Crystal & Space group & Method & Hole mass (at 4° from [101]) [m_e] & Hole mass (along b) [m_e] & Hole mass (at 21° from a) [m_e] \\
\hline
AgTeO$_3$ & #14 & r2SCAN & 5.5 & 6.3 & 7.1 \\